Within DD-PBE0 on HSE06 geometries, a Hf_{In}-O_{i} pair in bixbyite diindium trioxide (space group Ia-3) (charge 0, spin 1/2, on the In site with 6 O at a mean 2.19 Å, about C1 symmetry, nucleus: In with 6 O at 2.13 to 2.27 Å, 3.11 Å from the atom with the most spin) (remark: this charge is never the stable one) is found to have a ¹¹⁵In nuclear quadrupole coupling constant of 170 MHz and a site spin magnetisation (Voronoi-cell integration) of -0.003 electrons.